Simulation summary

[r2SCAN+rVV10] Ta2SiB2 (Pmmn): crystallographic density Dx = 12.00 g/cm³, decomposition energy ΔEd (compound minus competing phases) = 30 meV per atom, cohesive energy of the solid = 7.53 eV per atom, D(EF) = 0.18 per eV per atom
[DFT (r2SCAN)] PbBiO(PO4) (P-1): crystallographic density Dx = 7.17 g/cm³, decomposition energy ΔEd (compound minus competing phases) = -4 meV per atom, cohesive energy of the solid = 4.76 eV per atom
[DFT (r2SCAN)] LiBe4AlN4 (P-3m1): crystallographic density Dx = 2.99 g/cm³, decomposition energy ΔEd (compound minus competing phases) = 48 meV per atom, cohesive energy of the solid = 5.14 eV per atom
[DFT (r2SCAN)] Li4AsCl (I41/amd): crystallographic density Dx = 2.10 g/cm³, decomposition energy ΔEd (compound minus competing phases) = 78 meV per atom, cohesive energy of the solid = 2.91 eV per atom
[vdW-DF-cx] Ca3O(OH)4 (R-3m): crystallographic density Dx = 2.57 g/cm³, decomposition energy ΔEd (compound minus competing phases) = 9 meV per atom
[DFT (r2SCAN)] HfZr2 (Cmcm): crystallographic density Dx = 8.64 g/cm³, decomposition energy ΔEd (compound minus competing phases) = 42 meV per atom, cohesive energy of the solid = 5.90 eV per atom, D(EF) = 0.74 per eV per atom
[DFT (PBE)] Ba2Rh9B6 (P6/mmm): crystallographic density Dx = 8.55 g/cm³, cohesive energy of the solid = 5.91 eV per atom, D(EF) = 0.24 per eV per atom
[r2SCAN+rVV10] PbVO3Cl (P2_1/c): crystallographic density Dx = 6.13 g/cm³, decomposition energy ΔEd (compound minus competing phases) = 41 meV per atom, cohesive energy of the solid = 5.08 eV per atom
[DFT (r2SCAN)] Ni7Ga7C (P-1), spin polarization neglected: crystallographic density Dx = 8.50 g/cm³, cohesive energy of the solid = 4.16 eV per atom, D(EF) = 0.339 per eV per atom
[r2SCAN+rVV10] Tl3AgO2F4 (P2_1/m): crystallographic density Dx = 9.06 g/cm³, cohesive energy of the solid = 3.36 eV per atom
[DFT (r2SCAN)] sodium lanthanum oxide (R-3m): crystallographic density Dx = 5.02 g/cm³, decomposition energy ΔEd (compound minus competing phases) = 50 meV per atom, cohesive energy of the solid = 5.51 eV per atom
[DFT (r2SCAN)] TmAgO2 (R-3m): crystallographic density Dx = 8.18 g/cm³, decomposition energy ΔEd (compound minus competing phases) = -7 meV per atom
[r2SCAN+D4] ThNI (P4/nmm): crystallographic density Dx = 7.80 g/cm³, decomposition energy ΔEd (compound minus competing phases) = -368 meV per atom
[DFT (r2SCAN)] ordered CaHf0.5Ti0.5Sb (P-4m2): crystallographic density Dx = 5.99 g/cm³, decomposition energy ΔEd (compound minus competing phases) = 75 meV per atom, cohesive energy of the solid = 4.18 eV per atom, D(EF) = 0.25 per eV per atom
[DFT (r2SCAN)] Pb2OSe (Pnma): crystallographic density Dx = 8.46 g/cm³, decomposition energy ΔEd (compound minus competing phases) = 11 meV per atom, cohesive energy of the solid = 3.69 eV per atom
[DFT (r2SCAN)] RbAgH2 (I-42d): crystallographic density Dx = 4.64 g/cm³, cohesive energy of the solid = 2.19 eV per atom